crystal & symmetry & case & functional & E_form [eV per atom] & measured \\
\hline
phosphorus trifluoride (PF3) & R3m & - & r2SCAN+rVV10 & -2.51 & - \\
K2Ta4O11 & R-3c & no spin & r²SCAN & -3.02 & - \\
SnGeTe2 & R3m & - & r2SCAN+rVV10 & -0.15 & - \\
CdIn2HfN4 & I-42m & - & r²SCAN & -0.48 & - \\
Bi9Sb4As3 & R3m & - & r2SCAN+rVV10 & 0.00 & - \\
Sc2N & R-3m & - & r²SCAN & -1.42 & - \\
Ce2CH2 & P-3m1 & - & r2SCAN+D4 & -0.54 & - \\
Zr3NiO & Cmcm & - & r²SCAN & -1.40 & - \\
TiReAl2 & Fm-3m & - & r²SCAN & -0.25 & - \\
Sb2TeSe2 & Pnma & - & r2SCAN+rVV10 & -0.22 & - \\
ThIr3B & Pm-3m & - & r²SCAN & -0.69 & - \\
NaAl(CN2)2 & Pbcn & - & B3LYP & -0.56 & - \\
Tc3Ge & P6_3/mmc & no spin & r²SCAN & 0.06 & - \\
alumina (Al2O3) & Pbam & - & r²SCAN & -3.24 & Al2O3 (phase not stated): formation enthalpy = -1676 kJ/mol (298.15 K) \\
mullite-type Bi2Al4O9 & - & - & r²SCAN & -2.66 & - \\
SiO2 & C2 & - & r²SCAN & -3.01 & SiO2 (alpha quartz, P3121): formation enthalpy = -910.94 kJ/mol \\
CaNd2Te4 & I-42d & - & r2SCAN+rVV10 & -1.76 & - \\
BaCuScTe3 & Cmcm & - & r²SCAN & -1.36 & - \\
Ba6V4SeS15 & Cc & - & r²SCAN & -1.68 & - \\
Ti2SnO6 & C2/c & - & r²SCAN & -2.82 & - \\
Au2Sb2TeSe & P-1 & - & r2SCAN+rVV10 & -0.13 & - \\
Ca6Ti3Ta5N14 & R-3m & - & r²SCAN & -1.52 & - \\
Sc6Sn2O & P-3m1 & - & r²SCAN & -1.16 & - \\
Sb5Te4 & P-3m1 & - & r2SCAN+D4 & -0.03 & - \\